one P atom on free-standing monolayer 1H-MoS2 with two S vacancies, one in each face and as close as they can be, at the transition state for passing through
functional: rev-vdW-DF2 on r²SCAN+rVV10 geometries
remark: bonds of the sheet break open
net spin magnetic moment μs: 1 μ_B

aqueous cleavage of the Hf-N bond of Hf(NH2)3-NHHf(NH2)3 (a cluster model of a nitrogen-rich nitride of Hf) by F⁻, with 3 extra explicit water molecules and 1 M etchant, route where the new group first attaches to the metal
functional: PBE0-D3(BJ)/SMD//B3LYP-D4
remark: this method missed its lab check; includes the metal's uptake of water; the metal may hold too few waters; forms with a further bridge, which can be much lower, were left out
relative free energy ΔG of IM1 at 25 °C (bond still intact, new ligand other than water at the metal centre, separated reactants taken as zero): -300.7 kJ/mol
ΔG‡(TS2, H transfer) measured from the separated reactants at 25 °C: -277.4 kJ/mol
ΔG of the second intermediate vs. separated reactants (bond intact, new ligand other than H2O on the metal, 25 °C): -282.4 kJ/mol
Gibbs free energy change from the isolated reactants to transition state 3 (hafnium–nitrogen bond scission) at 25 °C: -250.7 kJ/mol

pristine ruthenium (0001) substrate, C atom (bonded to 3 H and Si) of intact adsorbed SiMeCl3, surface concentration Γ = 0.99 nm⁻²
functional: r²SCAN on r²SCAN+rVV10 geometries
remark: at best metastable, as a reacted form is lower
net Bader charge of the carbon atom in the ground state: -0.87 e
atoms-in-molecules (AIM) charge on C with the core vacancy present and its charge counted: -1.47 e
adsorbate Bader electron gain in the core-hole state (overstates charge transfer): 0.44

a-In-Zn-O (cation ratio In:Zn = 1:2), In atom (bonded to 5 O at 2.07 to 2.31 Å), non-defective cell, melt-quench realization 6
functional: DFT-r2SCAN
remark: such values missed their lab check, which had only other elements; a learned potential made the glass; the sign means little, as η is near 1
¹¹⁵In NQCC (C_Q): -190 MHz
η (EFG): 0.94

Pd2Si [P-62m], B hopping between interstitial positions, B adjacent to 4 Pd and 2 Si at the highest saddle of the three-dimensional diffusion path, with host Si shifted out of lattice positions
functional: DFT-r2SCAN
remark: rough, from a coarse k-mesh
defect relaxation volume: 13.5 Å3

Sn-doped SrZrO3 perovskite (2 Sn replacing Zr per 8 f.u.), single SQS, zero stress, space group P21/m, pseudocubic axes a ≤ b ≤ c
functional: DFT (LDA)
remark: the same calculation in r2SCAN+rVV10 missed its lab check
wavenumber of the soft transverse optical phonon polarised along a: 120 1/cm
ω_soft (E ∥ b): 152 1/cm
soft phonon frequency for polarization along c: 152 1/cm
soft-mode fraction of the ionic dielectric tensor component ε_ion,aa: 0.18
soft-mode fraction of the ionic dielectric constant along b: 0.11
fractional soft-mode contribution to ε_ion along c: 0.14

isolated slab with 8 metal-atom layers built from bulk ferroelectric Pca21 ZrO2 in the (011) orientation, [001] polar axis, 1 N per 38 Å² cell replacing O on the positive side, each paired with one H⁺ added to the negative side
functional: r²SCAN+rVV10
remark: not checked against measurements; the bare film is only metastable; sensitive to the arrangement of H
ΔIP vs. bare film (bulk VBM reference, mean of both surfaces): 0.00 eV

a-InGaZnO (In:Ga:Zn = 1:3:6), Zn atom (bonded to 4 O; 3.60 Å from the defect) at interstitial H (charge -1; as a hydroxyl; nearest metals Zn at 2.3 Å, Zn at 2.5 Å, Ga at 2.6 Å, Ga at 2.6 Å and Zn at 2.7 Å)
functional: HSE06 on r²SCAN geometries
remark: such values missed their lab check; a learned potential made the glass; it may ionize in a larger cell; metals trap two of the electrons, and in HSE06 such forms are almost never as stable as charge +1
QCC C_Q for Zn-67: -26.5 MHz

Ti(CH3)Cl3(g) + 4 SiH2Cl2(g) -> TiSi2(s) + 2 SiCl2(g) + CH4(g) + 7 HCl(g)
functional: r²SCAN+rVV10//rev-vdW-DF2
remark: this method missed its lab check, putting depositions too far uphill
electronic energy change of the reaction, ΔE: 7.95 eV
ΔG at 200 °C with each gas at 1 bar: 4.86 eV
ΔG at 300 °C with each gas at 1 bar: 4.25 eV
ΔG at 400 °C with each gas at 1 bar: 3.64 eV

an O vacancy in amorphous In-Sn-Zn oxide (In:Sn:Zn = 1:1:1), mean over sites, Fermi level at the conduction band minimum, against ½O2
functional: HISS
remark: a learned potential made the glass; not checked against measurements
ΔEf (charge +2): 3.51 eV

cubic SZn, Pt at an interstitial site (Pt_i)
functional: DFT-r2SCAN
Q_Bader(Pt), q = +2: 0.15 e
Q_Bader(Pt), q = +1: -0.13 e
Q_Bader(Pt), q = 0: -0.32 e

cubic In2O3, W–O complex (W_In–O_i), charge +1, C1 symmetry, local vibrational mode: the 4th highest of 5, mostly of atoms other than the defect's O
functional: DFT-r2SCAN
remark: its lab check passed, but had no case like this
harm. freq.: 676 1/cm
¹⁸O-labelled mode wavenumber in the harmonic approximation (label replacing the ¹⁶O of the defect): 673 1/cm